Compound & Space group & System & Functional & Result \\
\hline
Ca3F8Zn & Cmmm, no. 65 & -3.6% biaxial strain parallel to (100) & PBEsol & longest distance from Ca to its first shell of neighbours 2.235 Å; strain normal to the (100) plane 1.976 % \\
Ca2MgH4P2O10 & P-1 & - & PBEsol & longest distance from Ca to its first shell of neighbours 2.726 Å \\
CaTiCd4Sb4 & P2/m & -1.2% uniaxial strain along [010] & PBEsol & longest distance from Ca to its first shell of neighbours 3.841 Å; mean transverse strain 0.522 % \\
Ca3Mn2O7 & Cmcm, no. 63 & -1.2% [001] uniaxial strain & PBE & longest distance from Ca to its first shell of neighbours 2.697 Å; mean transverse strain 0.289 % \\
ordered Ca0.5Sr0.5TiO3 & Pmm2, no. 25 & +0.75% [100] uniaxial strain & PBE & longest distance from Ca to its first shell of neighbours 2.441 Å; mean transverse strain -0.347 % \\
CaCO3 & Pnma & -2% uniaxial strain along [001] & PBE & longest distance from Ca to its first shell of neighbours 2.399 Å; mean transverse strain 0.735 % \\
Ca2O4Si & P2_1/c, no. 14 & -4.5% [100] uniaxial strain & PBEsol & longest distance from Ca to its first shell of neighbours 2.635 Å; mean transverse strain 1.569 % \\
AsCa3N & Pnma, no. 62 & - & PBEsol & longest distance from Ca to its first shell of neighbours 2.375 Å \\
K3Ca2SbO6 & Fddd & - & PBEsol & longest distance from Ca to its first shell of neighbours 2.453 Å \\
perovskite CaO3Ti & Pnma, no. 62 & -1% [001] uniaxial strain & PBEsol & longest distance from Ca to its first shell of neighbours 2.644 Å; mean transverse strain 0.284 % \\
Ca2In & Pnma, no. 62 & -1% biaxial strain parallel to (001) & PBEsol & longest distance from Ca to its first shell of neighbours 3.842 Å; strain normal to the (001) plane 0.598 % \\
orthorhombic CaH2 & - & -2.4% biaxial strain parallel to (010) & PBE & longest distance from Ca to its first shell of neighbours 2.608 Å; strain normal to the (010) plane 1.417 % \\